Calculated properties

[LAK on r2SCAN geometries] amorphous GaZnO_x (Ga/Zn = 2/1), O atom (bonded to 1 Ga and 2 Zn; 2.75 Å from the defect) at an O vacancy holding two H (charge 0; as two H on metals; the missing O was bonded to 2 Ga and 1 Zn; nearest metals Ga at 2.0 Å, Zn at 2.0 Å, Ga at 2.3 Å, Ga at 3.2 Å and Ga at 3.2 Å) (remark: such values missed their lab check; a learned potential made the glass): ¹⁷O quadrupolar coupling constant C_Q = 4.39 MHz
[PBEsol on rescaled r2SCAN geometries] Mo (Im-3m), Ni-C pair (Ni on Mo's site and interstitial C), 108-site supercell, 1.83 Å apart, sharing 4 host neighbours, C beside 5 Mo (remark: not checked against measurements; the interaction reaches far, so further shells and periodic images may matter): E_bind (> 0 attractive, < 0 repulsive) = 1.162 eV
[DD-PBE0 on HSE06 geometries] wurtzite GaN (P63mc), Pt on Ga's site, charge -1, spin 1, about C3v symmetry, nucleus: Ga with 4 N at 1.93 to 1.95 Å, 6.38 Å from the atom with the most spin, mean of 6 alike: Voronoi spin population of the atom = 0.001 electrons
[r2SCAN+rVV10] polar tetragonal (P4mm) KNbO₃(001) slab between the (001) faces of two short-circuited iridium electrodes, 16 cation layers, NbO₂ below, KO above, fcc Ir lattice-matched to the film, abrupt interfaces, monodomain, polarization oriented toward the top interface, numbering from the bottom interface (P points away from it) (remark: not checked against measurements): average Bader charge of the cations in cation plane 13 = 2.85 e, average Bader charge of the cations in cation plane 14 = 0.83 e, average Bader charge of the cations in cation plane 15 = 2.80 e, average Bader charge of the cations in cation plane 16 = 0.78 e
[rev-vdW-DF2] SiHI₂ on CoSi(100) (Co/Si termination) precovered by 1,4-diisopropyl-1,4-diazabutadiene at 0.6 per nm², 1.56 nm² cell, iPr-dad: 1,4-diisopropyl-1,4-diazabutadiene (remark: this method missed its lab check on clean surfaces; an adsorbed state may be short-lived): reaction energy to form it from the gases HI, SiH₄ and H₂ = -3.93 eV
[RPBE on rescaled r2SCAN geometries] Pt₂Si (I4/mmm), freestanding 0.7 nm (001) film, 5 atomic layers, symmetric Si termination: Fermi-level DOS per atom = 0.416 states/(eV atom)
[HSE06 ΔSCF] m-HfO₂(001) on a-SiO₂, Si atom (bonded to 4 O at 1.58 to 1.79 Å; 2.3 Å from the defect's centre; 6.2 Å into the amorphous SiO2 from the other interface) at an O vacancy (charge +2; 6.2 Å into the amorphous SiO2 from the interface) in a stack (remark: atoms' shifts narrowly missed their lab check; one small model of the interface; includes a wider rearrangement of the stack; not converged with the cell's size; the frozen core made Si's shifts 12% too large in test molecules): EB − ⟨EB⟩ for Si 2p (average taken inside the amorphous SiO₂ without the defect) = 1.48 eV
[HSE] baddeleyite-type HfO₂, Zr-C pair (Zr_Hf–C_O), charge +1, spin 1/2, on the O site with 3 Hf at a mean 2.08 Å, about C1 symmetry, nucleus: Hf with 7 O at 2.04 to 2.24 Å, 3.14 Å from the atom with the most spin: Voronoi spin population of the atom = 0.010 electrons, s-orbital spin population in the atom's PAW sphere = 0.001 electrons, PAW-sphere p spin population of the atom = 0.001 electrons, atomic d spin population ρd (PAW sphere) = 0.008 electrons
[LAK on r2SCAN geometries] amorphous multicomponent oxide with In, Ga and Zn cations in a mole ratio of 1:1:2, O atom (bonded to 2 In and 1 Zn; 3.36 Å from the defect) at an O vacancy holding one H (charge -1; as H on metal; the missing O was bonded to 2 In and 2 Zn; nearest metals Zn at 1.9 Å, In at 2.1 Å, Zn at 2.7 Å, In at 3.0 Å and Ga at 3.2 Å) (remark: such values missed their lab check; a learned potential made the glass; metals trap two of the electrons, and in HSE06 such forms are almost never as stable as charge +1): ¹⁷O quadrupolar coupling constant C_Q = 4.11 MHz
[RPBE//r2SCAN+rVV10] β-ZrF₄(100) bearing one additional ZrF₄ unit, reaction Zr(OH)4* → Zr(OH)4(g) at the added Zr atom (originally bonded to 6 F), 1.54 nm^2 surface supercell (remark: not checked against measurements): etch product desorption energy = 0.02 eV
[r²SCAN] amorphous multicomponent oxide with In, Ga and Zn cations in a mole ratio of 2:3:1, Ga atom (bonded to 5 O; 3.95 Å from the defect) (the higher in shift of 2 such) at an O vacancy holding one H (charge +1; as H on metal; the missing O was bonded to 1 In, 1 Ga and 1 Zn; nearest metals In at 1.7 Å, Zn at 2.1 Å, Ga at 2.4 Å, In at 3.2 Å and In at 3.4 Å) (remark: not checked against measurements; a learned potential made the glass; includes a lasting rearrangement of the glass; without the cell's charged background, about 0.2 eV higher per unit of positive charge; with the core hole its sign may differ): Ga 1s BE shift (initial state only) vs. mean Ga BE of the defect-free film = 0.08 eV, initial-state Ga 1s core-level binding energy shift relative to the same atom in the defect-free structure = -0.20 eV
[LC-ωPBE-D3(BJ)/SMD//B3LYP-D4] aqueous cleavage of the Ge-Ge bond of Ge(OGeH3)2(GeH3)-GeH3 (a cluster model of germanium under its native oxide) by water, associative pathway in pure water, 3 extra explicit H2O (remark: this method missed its lab check; ωB97M-V's barriers for Ge and SiGe are far above those from measured etch rates): effective activation Gibbs energy at 25 °C (maximum rise above the lowest preceding minimum, reactants included) = 150.2 kJ mol⁻¹, log10 of the pseudo-first-order Eyring rate constant per bond in s⁻¹ at 25 °C in pure water = -13.5
[r2SCAN on HSE06 geometries] ordered Hf₀.₅Zr₀.₅O₂ (Pc), vacancy-Mg pair (V_O–Mg_Hf), polar orthorhombic phase, Hf and Zr in alternate (001) planes, charge -1, spin 1/2, on the O site with 2 Hf and 1 Zr at a mean 2.11 Å, about C1 symmetry, nucleus: Mg with 5 O at 2.09 to 2.19 Å, part of the defect, 3.97 Å from the atom with the most spin (remark: the isotropic part lacks core polarization): isotropic HFCC of magnesium-25 = -9.96 MHz, anisotropic ²⁵Mg hyperfine coupling constant b (A∥ = a + 2b) = -0.79 MHz
[RPBE//rev-vdW-DF2] surface reaction SiFCH₃_ads → CH₃_ads + SiF_ads at the Co/Si-terminated (110) surface of CoSi₂: Ea from the adsorbed reactant = 0.96 eV
[r2SCAN+rVV10] tetragonal (P42/nmc) ZrO2 with V on 3.12% of the cation sites and N on 1.56% of the anion sites, stress-free, one quasi-random Zr31VO63N cell (remark: not checked against measurements): pseudocubic lattice parameter, shortest axis = 5.079 angstrom, intermediate pseudocubic lattice constant = 5.079 angstrom, longest edge of the pseudocubic cell = 5.200 angstrom
[r2SCAN+rVV10] Y monomer on monolayer MoTe₂ (remark: this method missed its lab check on metal adatoms): adatom binding energy relative to the free atom (negative = bound) = -2.015 eV